| compound | theory | remark | result |
|---|---|---|---|
| Hf(10-11) (P6<sub>3</sub>/mmc)/Ca<sub>3</sub>WO<sub>6</sub>(10-1) (P2<sub>1</sub>/c) junction | r2SCAN+rVV10 | this method failed a lab check: work of separation | work of separation W<sub>sep</sub> 2.74 J/m^2 |
| Sm<sub>2</sub>O<sub>2</sub>S(01-11) (P-3m1)/RbLaO<sub>2</sub>(10-14) (R-3m) junction | r2SCAN+rVV10 | - | work of separation W<sub>sep</sub> 0.821 J/m^2; shortest film–substrate distance 2.33 Å; interfacial dipole energy 1.78 eV |
| MnSe(100) (Fm-3m)/ZnO(11-20) (P6<sub>3</sub>mc) junction | r2SCAN+rVV10 | - | work of separation W<sub>sep</sub> 1.74 J/m^2; shortest film–substrate distance 2.09 Å; interfacial dipole energy 0.00149 eV |
| GdGaO<sub>3</sub>(100) (Pnma)/NaAlF<sub>4</sub>(010) (Cmcm) junction | r2SCAN+rVV10 | - | work of separation W<sub>sep</sub> 0.820 J/m^2; shortest film–substrate distance 2.22 Å; interfacial dipole energy 0.799 eV |
| Mg(0001) (P6<sub>3</sub>/mmc)/TaAs<sub>2</sub>(10-1) (C2/m) junction, fit 3 | r2SCAN+rVV10 | - | work of separation W<sub>sep</sub> 1.36 J/m^2; shortest film–substrate distance 2.52 Å; Φ(Mg) − Φ(TaAs<sub>2</sub>) -1.21 eV |
| Fm-3m ZrB12(110) on Fm-3m VN(100) | r2SCAN+rVV10 | - | work of separation W<sub>sep</sub> 2.23 J/m^2; shortest film–substrate distance 1.51 Å; Φ(ZrB<sub>12</sub>) − Φ(VN) 0.393 eV |
| Rb<sub>2</sub>CaH<sub>4</sub>(001) (I4/mmm)/Cu<sub>2</sub>O(111) (Pn-3m) junction, fit 2 | r2SCAN+rVV10 | - | work of separation W<sub>sep</sub> 0.969 J/m^2; shortest film–substrate distance 1.53 Å; interfacial dipole energy -3.79 eV |
| Ag<sub>2</sub>ZnSnS<sub>4</sub>(001) (I-42m)/CaZrO<sub>3</sub>(100) (Pnma) junction | r2SCAN+rVV10 | - | work of separation W<sub>sep</sub> 0.553 J/m^2; shortest film–substrate distance 2.29 Å; interfacial dipole energy 0.635 eV |